Computed values

At the r2SCAN level, a (001)-oriented surface of Zr<sub>3</sub>As [P4<sub>2</sub>/n] shows a surface energy of 1.75 J/m². At the r2SCAN level, the (110) surface of Sc8InS4 [I4/m] shows a surface energy of 1.08 J/m². At the r2SCAN+rVV10 level, a (100)-oriented surface of half-Heusler yttrium platinum antimonide shows a surface energy of 1.41 J/m². At the r2SCAN level, the (113) surface of Nb6O [P42/mnm] shows a surface energy of 1.78 J/m². At the r2SCAN level, a (11-23)-oriented surface of gamma-TCP shows a surface energy of 0.85 J/m². At the r2SCAN level, a (01-12)-oriented surface of NaHf<sub>2</sub>NS<sub>2</sub> [P-3m1] shows a surface energy of 0.73 J/m². At the r2SCAN level, a (0001)-oriented surface of ScCuSb [R3m] shows a surface energy of 1.25 J/m². According to r2SCAN, a (02-21)-oriented surface of Ba<sub>4</sub>Zr<sub>3</sub>O<sub>9</sub>(TeO<sub>3</sub>) [R3m] has a surface energy of 0.91 J/m². At the r2SCAN level, a (105)-oriented surface of niobium phosphide (NbP) [I4<sub>1</sub>md] shows a surface energy of 2.34 J/m². At the r2SCAN level, a (211)-oriented surface of Mg<sub>6</sub>TiO<sub>8</sub> [Fm-3m] shows a surface energy of 2.05 J/m². At the r2SCAN+rVV10 level, a (110)-oriented surface of La<sub>3</sub>AgSb<sub>2</sub>Te<sub>2</sub> [Cc] (remark: may be polar) shows a surface energy of 0.92 J/m². At the r2SCAN level, the (210) surface of HfMnSi [Pnma] shows a surface energy of 1.98 J/m². According to r2SCAN+rVV10, the (010) surface of TaNbO5 [Pmc21] has a surface energy of 1.25 J/m². At the r2SCAN+rVV10 level, the (100) Cs₂NaBiBr₆ surface [Fm3̄m] shows a surface energy of 0.27 J/m². According to r2SCAN, the (10-12) surface of La3TaSeS6 [P63] has a surface energy of 0.57 J/m². At the r2SCAN level, a (102)-oriented surface of Hf<sub>3</sub>Pt<sub>2</sub>CuIn<sub>2</sub>Sb [I-4m2] (remark: may be polar) shows a surface energy of 1.74 J/m². At the r2SCAN+rVV10 level, a (210)-oriented surface of Sc<sub>3</sub>Ta<sub>3</sub>Os<sub>8</sub>Sn<sub>2</sub> [Pm-3m] shows a surface energy of 3.11 J/m². According to r2SCAN, the (0001) surface of Hf6C4S3 [P3m1] has a surface energy of 0.05 J/m². At the r2SCAN level, a (110)-oriented surface of Zn<sub>4</sub>In [Cmcm] shows a surface energy of 0.56 J/m². According to r2SCAN, a (031)-oriented surface of Ru<sub>3</sub>Rh [Amm2] has a surface energy of 3.05 J/m². At the r2SCAN+D4 level, the (01-13) surface of SbTe2 [P-3m1] shows a surface energy of 0.20 J/m². At the r2SCAN level, a (0001)-oriented surface of Ti<sub>3</sub>B<sub>27</sub>O<sub>9</sub>N<sub>25</sub> [P1] shows a surface energy of 0.06 J/m². At the r2SCAN level, the (100) surface of Ti2Fe4AlSb [P4/mmm] (no spin) shows a surface energy of 2.89 J/m². According to r2SCAN+U+rVV10, a (10-1)-oriented surface of vanadium dioxyfluoride (VO<sub>2</sub>F) [C2/c] has a surface energy of 0.26 J/m².